Calculated properties

AlN (P63mc) with Pb on 2.78% of the Al sites (1.3×10²¹ cm⁻³), periodic array of neutral dopants, at the undoped r2SCAN lattice, site symmetry 3m | r2SCAN meta-GGA (remark: not checked against measurements) | average bond length around Pb 2.222 Å | shortest Pb nearest-neighbor distance 2.199 Å | longest first-neighbour distance around the lead atom 2.292 Å | off-site displacement of the lead atom 0.06 Å | net magnetisation per impurity atom 1 Bohr magnetons | average first-shell distance around the replaced atom in the undoped lattice 1.891 Å